| Compound | Space group | Theory | Result |
|---|---|---|---|
| half-Heusler NbCoSb | F-43m | r2SCAN, from the Fermi surface | mean plasma frequency 3.02 eV |
| hexagonal ThGeC6 | P6_3mc | DFT (PBEsol) | formation energy 0.91 eV per atom |